First-principles data

- α-cristobalite SiO2(101) with 4.9 F per nm², recoil ejection of O from the surface, kick along the outward normal to the O atom, which has 2 O-Si bonds to the surface and lies 1.42 Å below the highest atom, 1.63 nm² cell at 0 K, one trajectory after a recoil of 11.92 eV: r²SCAN molecular dynamics height of the O atom above its initial position at 92.49 fs 3.51 angstrom, height of the O atom above its initial position at 128.42 fs 4.03 angstrom
- adsorbate-free monoclinic ZrO2(-111), recoil ejection of O from the surface, one trajectory with 10.53 eV imparted along the outward normal to O lying 0.45 Å below the uppermost atom and held to the surface by 3 O-Zr bonds, 1.33 nm² surface cell at 0 K: r²SCAN molecular dynamics height of the O atom above its initial position at 56.19 fs 3.53 angstrom, height of the O atom above its initial position at 70.68 fs 4.04 angstrom